Within PBEsol ΔSCF on r2SCAN+rVV10 geometries, a C atom (bonded to 2 H and 2 C; one of 2 alike) of intact adsorbed BuOH on amorphous Al2O3 with 7.2 OH per nm² (coverage 0.90 per nm²) (remark: one small patch, and a learned potential made the glass; the surface is metastable, as it has a lower form) is found to have a C 1s core ionization energy (relative to the vacuum level of the surface with no adsorbate, calibrated using one experimental peak) of 290.35 eV.
Within r²SCAN, self-trapped holes (a peroxide at charge +2) in amorphous In-Ga-Zn oxide (In:Ga:Zn = 2:1:1) (on atoms within a few Å of an O site at the top of the valence band, originally bonded to Zn at 1.90 Å, Ga at 1.97 Å, In at 2.05 Å, Fermi level at the conduction band minimum, against the perfect film) (remark: a learned potential made the glass; not checked against measurements, and a related check on crystals missed; one site in one model; the holes would rather be in the valence band) is found to have an E^f (q = +2) of 2.65 eV.
An O atom (neighbours In at 2.04 Å (which has 4 O), In at 2.13 Å (5 O), In at 2.18 Å (6 O); 3.41 Å from the defect) at an O vacancy (charge +1; the missing O was bonded to 3 In; nearest metals In at 2.1 Å, In at 2.3 Å, In at 2.5 Å, Ga at 3.2 Å and Zn at 3.6 Å) in amorphous InGaZnO4 of low density (4.75 g/cm³) was studied in HSE06 on r2SCAN geometries (remark: a learned potential made the glass; it may ionize in a larger cell; this form is never the stable one in HSE06), where its spin-up minus spin-down s-electron count in the atomic PAW sphere equals 0.007 electrons and its p-projected spin density integrated over the atomic PAW sphere equals 0.020 electrons.
an isolated pair of neutral Zn atoms (lowest electronic state found, head-on collision, by centre-of-mass energy) was studied in scalar-relativistic ωB97M-V (remark: not checked against measurements), where its distance of closest approach at 1000 eV equals 0.554 Å and its distance of closest approach at 3000 eV equals 0.3894 Å.